| crystal | symmetry | system | functional | compression modulus [GPa] |
|---|---|---|---|---|
| La$_{3}$Ru$_{2}$Si$_{3}$ | C2/m | - | PET-OMat-S (machine-learned potential) | 64 |
| PtAgRu$_{6}$ | P2/m | on the lattice of CoAgRu6 | GGA-PBEsol | 348 |